DFT results

## (112̄0)-oriented Cl₆KMgSb surface (P312, trigonal), 13.4 Å film
r2SCAN+D3(BJ) results
ionization potential: 7.0 eV

## Ag2SnTe3 (Fdd2), (010) surface, 20.3 Å film
DFT-PBEsol results
ionization potential: 4.9 eV

## In5N2AsSb2 (Cm), (010) surface, 6.0 Å film
DFT-PBEsol results
ionization potential: 4.9 eV

## (0 1 0)-oriented HfO₃Pb surface (P2₁/m, monoclinic), 10.3 Å film
TASK results
ionization potential: 5.1 eV

## (0 1 0)-oriented Al₂NP surface (Cm, monoclinic), 5.2 Å film
PBEsol+D3 results
ionization potential: 5.4 eV

## (1 1 0)-oriented ordered In₀.₅Ga₀.₅As surface (I4̄2d, tetragonal), 6.2 Å film
DFT-PBEsol results
ionization potential: 5.0 eV

## (1 0 0)-oriented ordered Cd₀.₅Zn₀.₅S surface (P4̄m2, tetragonal), 13.8 Å film
DFT (LDA) results
ionization potential: 6.0 eV

## (112̄0)-oriented CMgN₂ surface (R3̄m, rhombohedral), 9.8 Å film
MGGAC results
ionization potential: 5.9 eV

## (1 0 0)-oriented F₃InMn surface (Ama2, orthorhombic), 6.1 Å film
r2SCAN+rVV10 results
remark: not the ground state
ionization potential: 5.1 eV

## (0 1 0)-oriented Rb₂SnTe₄Zn₂ surface (C2/m, monoclinic), 4.4 Å film
DFT-HSE06 results
ionization potential: 4.7 eV

## (112̄0)-oriented HgSe₂Te₃Zn₄ surface (R3m, rhombohedral), 8.5 Å film
DFT-PBEsol results
ionization potential: 5.3 eV

## (1 1 0)-oriented F₆PdTl₂ surface (Fm3̄m, cubic), 12.1 Å film
optPBE-vdW results
ionization potential: 7.5 eV